When the tetragonal (P42/nmc) phase of ZrO2 doped with Cd on 3.12% of cation sites, with 1.56% of the O sites vacant for charge compensation (stress-free, Zr31CdO63 SQS supercell, one configuration) is calculated with HSE06 (remark: the same calculation in r2SCAN+rVV10 missed its lab check), the tr(ε^S)/3 (static, relative) is 51.8, the lowest principal static dielectric constant at constant strain is 19.5, the intermediate principal static κ at fixed strain is 66.9 and the largest principal static dielectric constant at fixed strain is 68.9. We ran r2SCAN on SiGe (F-43m) with Tl on 6.25% of the Ge sites (1.5×10²¹ cm⁻³) (ordered alloy, periodic array of neutral dopants, at the undoped r2SCAN lattice, no spin-orbit coupling) (remark: the same calculation in HSE06 missed its lab check) and found that its computed hole-induced band gap change in the pristine host (jellium model, equal carrier density) is 0.032 eV, its m*_h,opt of the undoped host at matched carrier density with jellium compensation is 0.349 m₀ and its unscreened intraband plasma energy ħω_p of the undoped host cell charged with an equal number of holes in jellium is 2.41 eV. When the gas-phase dissociation CuCp(OH)⁺ → Cu(OH)⁺ + Cp is calculated with ωB97M-V//ωB97X-D3(BJ) (remark: not checked against measurements), the dissociation energy (T = 0 K) is 3.03 eV. When Mg in place of one Al atom 2.7 Å below the Al-terminated γ-TiAl(110) surface (indices of the four-atom cell) is calculated with rev-vdW-DF2 (remark: this method missed its lab check on pure metals), the E_f(Mg_Al) with respect to solid Mg and Al is 1.29 eV and the segregation energy E_seg with respect to the same type of site at a depth of 5.5 Å (negative if this site is favoured) is -0.06 eV. When layered h-Al0.75Sc0.25N (constrained flat) with 18.8 cat.% Be and charge-compensating nitrogen vacancies (6.25% of N sites) (stress-free, Al27Sc12Be9N45 SQS supercell, one configuration) is calculated with r2SCAN (remark: not checked against measurements), the a is 3.370 angstrom and the unit-cell edge c is 4.243 angstrom. When an ordered monolayer of the phosphonic acid C11H25O4P (R-PO(OH)2 → RPO3H* + H*, R = 11-hydroxyundecyl, H* on a surface anion) on bare monoclinic HfO2(001) (3.79 molecules per nm², 1 per cell) is calculated with BEEF-vdW on rev-vdW-DF2 geometries (remark: not checked against measurements; includes a rearrangement of the surface), the ΔE_rxn per molecule (vs uncoated surface + gas, negative if favourable) is -3.33 eV. When an inhibitor layer of (dimethylamino)trimethylsilane (bound by SiMe3(NMe2) → SiC3H9* + C2H6N*, opening a bond of the surface) on amorphous Si3N4 functionalized with fluorine at 4.3 atoms/nm² and NH at 4.3 groups/nm² (1.16 nm² supercell) is calculated with r2SCAN+rVV10 (remark: this method missed its lab check on layers' densities and losses; another form might fill its gaps; one patch of a glass that a learned potential made; the slab has a lower form; this layer may not form), the θ_sat, until sites run out or further molecules gain over 0.6 eV less than the first is 0.9 molecules per nm². We ran r2SCAN+rVV10 with HSE06 band edges on Pd replacing Mo in 2H-molybdenum disulfide (best-case growth conditions for incorporation, μ_Pd = -0.85 eV and μ_Mo = -2.79 eV with the elemental standard states as zero) (remark: a lower state may be missing; not checked against measurements) and found that its E_form at the VBM (q = -1) is 3.92 eV, its E_form at the VBM (q = -2) is 5.25 eV and its formation energy ΔE_f with the Fermi level at the center of the bandgap is 3.18 eV. When H migration (inward) at tetragonal MoSi2(112) (Si termination) (weakest-bound of 8 H adatoms per supercell (9.7 atoms/nm²), from its preferred subsurface site in the top 2.15 Å to its preferred site 2.15 to 4.3 Å below the surface, others still adsorbed) is calculated with rev-vdW-DF2 (remark: not checked against measurements), the overall activation barrier E_a (not ZPE-corrected) is 0.34 eV, the ΔZPE‡ is -0.05 eV and the pre-exp. factor (300 °C) is 1.1e+13 s⁻¹. When AlPdCa (Pbcm) (r2SCAN-relaxed structure, c < a < b) is calculated with r2SCAN with spin–orbit coupling, the resistivity–mean free path product for transport along a, constant-λ approximation is 44.1 ×10⁻¹⁶ Ω m², the ρ₀λ product along b (constant mean free path approximation) is 13.9 ×10⁻¹⁶ Ω m², the resistivity–mean free path product for transport along c, constant-λ approximation is 21.2 ×10⁻¹⁶ Ω m² and the ρλ product (constant mean free path, from the direction-averaged conductivity) is 21.1 ×10⁻¹⁶ Ω m². When a surface N atom (bonded to 4 Al; 2.2 Å below the surface's top heavy atom; one of 7 alike) of F/AlN(0001) at θ = 0.75 F per surface Al is calculated with HSE06 ΔSCF on r2SCAN+rVV10 geometries (remark: its lab check passed, but had no case like this; the slab has an unscreened polarization field), the N 1s core-electron binding energy (CEBE) relative to vacuum after calibration to a single measured line is 403.55 eV. When TiO2(110) (rutile, initially clean) + 0.9 HBr(ads) per nm² (1.15 nm² surface cell) is calculated with rev-vdW-DF2//r2SCAN+rVV10 (remark: sensitive to the slab's thickness), the shift of the vacuum level from the unmodified surface, relative to the potential deep in the slab is 0.11 eV. We ran rev-vdW-DF2//r2SCAN+rVV10 on the reaction In* + F* + Sn(acac)2(g) → In(acac)* + SnF(acac)(g) at a top In atom (originally bonded to 3 O and 3 F) on fluorinated In2O3(111) surface of the bixbyite phase at a F coverage of 3.4 nm⁻² (1.78 nm² surface cell) (remark: not checked against measurements; a state may be metastable) and found that its ΔE_rxn for the ligand-uptake step is -0.42 eV. When F adatom on a bare MgO(100) slab (areal density of adsorbates: 0.71 nm⁻²) is calculated with r2SCAN+rVV10, the sum of the net atomic Bader charges over the adsorbate is -0.77 e, the shift in the local vacuum level above the surface upon adsorption is 0.39 eV and the adsorbate magnetic moment, Hirshfeld spin analysis, magnitude is 0.19 μB. When a Zn atom (bonded to 4 O; 3.50 Å from the defect) at interstitial H (charge +1; as a hydroxyl; nearest metals Zn at 2.4 Å, In at 2.6 Å, Ga at 2.6 Å, In at 2.8 Å and In at 2.9 Å) in amorphous InGaZnO4 quenched at 270 K/ps is calculated with r2SCAN (remark: not checked against measurements; a learned potential made the glass; without the cell's charged background, about 0.2 eV higher per unit of positive charge; with the core hole its sign may differ), the initial-state Zn 1s core-level binding energy shift relative to the Zn average in the defect-free film is 0.06 eV and the Zn 1s binding energy shift without final-state effects, relative to the same atom in the absence of the defect is 0.05 eV. When the reaction O(surface) + 2 HF(g) → 2 F(surface) + H2O(g) on rearranged form of fluorinated β-Ga2O3(010), with terminal F and bridging F, after replacing 2.9 O per nm² by 2 F each (1.37 nm² surface cell) is calculated with RPBE//r2SCAN+rVV10 (remark: not checked against measurements; a rebuilt layer, which a real surface needn't reach), the mean ΔE_rxn from zero up to this coverage is -0.70 eV and the mean reaction energy between 2.2 nm⁻² and this coverage is -0.76 eV. We ran B2GP-PLYP-D3(BJ)//ωB97X-D3(BJ) on I⁻ formation from gaseous AuI2 by electron-induced ion-pair dissociation, leaving AuI⁺ (remark: not checked against measurements) and found that its thermochemical onset at 0 K is 8.08 eV. When an In atom (bonded to 5 O at 2.08 to 2.26 Å) in amorphous In-Ga oxide (In:Ga = 1:5) (defect-free, quenched sample 1) is calculated with r2SCAN (remark: such values missed their lab check, which had only other elements; a learned potential made the glass), the C_Q(¹¹⁵In) is -302 MHz and the EFG tensor asymmetry is 0.71. When OH adsorbate on the clean (111) surface of aluminum (associative (non-dissociative) adsorption at 0.91 nm⁻²) is calculated with rev-vdW-DF2 (remark: the same calculation in r2SCAN+rVV10 missed its lab check), the E_ads (negative for stable adsorption) is -4.09 eV. We ran HSE06 on N on O's site next to a vacancy of Y in cubic Y2O3 (Ia-3) (in its lowest form at each charge) (remark: the supercell may bias an open shell's anisotropy; not checked against measurements) and found that its (dE_f/dε_∥)_min over orientations, (001) biaxial strain, tension positive, q = +1, E_F = E_VBM is -39 meV/%, its maximum dE_f/dε over defect orientations for biaxial tensile strain in the (001) plane, q = +1, E_F at the VBM is 60 meV/%, its strain sensitivity of the defect formation energy under [110] uniaxial tensile stress, signed minimum over orientations (q = +1, Fermi level at VBM) is -23 meV/% and its max ∂E_form/∂ε for [110] uniaxial stress, tension positive, maximum taken over orientations, charge state q = +1, ε_F = VBM is 71 meV/%. We ran TASK on r2SCAN geometries on SnO2 (space group P42/mnm) with 2.08% of the Sn atoms replaced by Sb (5.7×10²⁰ cm⁻³) (without spin-orbit coupling, periodic arrangement of neutral dopant atoms, undoped bulk r2SCAN cell dimensions) (remark: the same calculation in HSE06 missed its lab check) and found that its computed change in E_g with doping (host-like valence edge to host-like conduction edge) is -0.099 eV. We ran r2SCAN on a Zn atom (bonded to 4 O; 3.68 Å from the defect) at interstitial H (charge +1; as a hydroxyl; nearest metals Ga at 2.4 Å, Ga at 2.5 Å, Ga at 2.5 Å, Zn at 2.6 Å and Zn at 2.7 Å) in amorphous oxide of Ga and Zn in the atomic ratio 1:1 (remark: not checked against measurements; a learned potential made the glass; without the cell's charged background, about 0.2 eV higher per unit of positive charge; with the core hole its sign may differ) and found that its initial-state Zn 1s core-level binding energy shift relative to the Zn average in the defect-free film is 0.39 eV and its Zn 1s binding energy shift without final-state effects, relative to the same atom in the absence of the defect is 0.06 eV. When an O atom (bonded to 1 In, 1 Ga and 2 Zn at 2.04 to 2.24 Å) in a-In–Ga–Zn–O with cation ratio In:Ga:Zn = 3:2:1 (quenched, defect-free, sample ID 2) is calculated with r2SCAN (remark: such values missed their lab check; a learned potential made the glass), the C_Q(¹⁷O) is -1.13 MHz and the EFG tensor asymmetry is 0.61. We ran PBEsol on r2SCAN+rVV10 geometries on a free-standing (110) film of 6 cation layers cut from tetragonal (P42/nmc) ZrO2 (indexed on a 3.6 × 3.6 × 5.2 Å cell, with 2 HCl taken up on each face per 26 Å² cell) (remark: not checked against measurements; it may have no barrier to the lower form; sensitive to the arrangement of H; only metastable) and found that its magnitude of the vacuum-level step across the film is 0.01 eV.